DFT results

HSE06 gives a (110)-oriented surface of ScZrRuGa intermetallic (P4mm) (9.2 Å film) (remark: doubtful: it includes the strain energy of another functional's geometry) a specific surface energy of 1.85 J/m².

r²SCAN gives the (001) surface of Ca2ScO3 (Immm) (9.9 Å film) a specific surface energy of 0.81 J/m².

MS-PBEl predicts that the (100) Ga2BAs3 surface (I-4m2) (7.5 Å film) (remark: doubtful: it includes the strain energy of another functional's geometry) has a specific surface energy of 0.60 J/m².

LDA predicts that the (110) surface of Ag2HgGeS2Te2 (Fmm2) (9.0 Å film) (remark: doubtful: it includes the strain energy of another functional's geometry) has a specific surface energy of 0.42 J/m².

optPBE-vdW predicts that a (001)-oriented surface of indium tin selenide InSnSe3 (P-1) (14.4 Å film) (remark: doubtful: it includes the strain energy of another functional's geometry) has a specific surface energy of 0.37 J/m².

r²SCAN gives a (110)-oriented surface of Ir2AuZn3 intermetallic (P4/mmm) (6.5 Å film) a specific surface energy of 1.60 J/m².

r²SCAN gives the (110) surface of Y2RuNi (P4/mmm) (7.1 Å film) (remark: doubtful: it includes the strain energy of another functional's geometry) a specific surface energy of 1.59 J/m².

HISS predicts that a (001)-oriented surface of Ti2Ru intermetallic (Cmcm) (11.0 Å film) (remark: doubtful: it includes the strain energy of another functional's geometry) has a specific surface energy of 2.67 J/m².